Calculated properties

Cu2Te3 [#166] | PET-OMat-S (machine-learned potential) (remark: doubtful: it includes the strain energy of another functional's geometry) | ΔEf 0.0 eV atom⁻¹
TiPt2S3Se3 [#156] | rVV10 | ΔEf -0.6 eV atom⁻¹
Ta3W2Mo [#65] | PET-OMat-S (machine-learned potential) | ΔEf -0.1 eV atom⁻¹
RuPtAl2 [P4/mmm] | LAK | ΔEf -1.0 eV atom⁻¹
Ti2V4MoWGe4 [#8] | MACE-MPA-0 (machine-learned potential) | ΔEf -0.1 eV atom⁻¹
Bi7PS12 [#6] | r²SCAN+D3(BJ) | ΔEf -0.4 eV atom⁻¹
Hg5S2Se2Te [C2/m] | GGA-PBEsol | ΔEf -0.1 eV atom⁻¹
TiSnVS6 [#163] | DFT-LDA (remark: doubtful: it includes the strain energy of another functional's geometry) | ΔEf -1.0 eV atom⁻¹
Cd3Hg2S4Te [#44] | HSE | ΔEf -0.5 eV atom⁻¹
TmAgSe2 [#113] | GGA-PBEsol | ΔEf -1.1 eV atom⁻¹
B4N2PAs [#156] | GGA-PBEsol | ΔEf -0.1 eV atom⁻¹
MgCd4STe4 [#119] | SevenNet-l3i5 (machine-learned potential) | ΔEf -0.6 eV atom⁻¹
Ta5Pd2 [#139] | GGA-PBEsol | ΔEf -0.2 eV atom⁻¹
Fe7Co5MnNi [#99] | PET-OMat-S (machine-learned potential) | ΔEf 0.0 eV atom⁻¹
TaSn2 [#181] | GGA-PBEsol | ΔEf 0.0 eV atom⁻¹
La2AgAuIn4 [#38] | DFT-LDA (remark: doubtful: it includes the strain energy of another functional's geometry) | ΔEf -0.5 eV atom⁻¹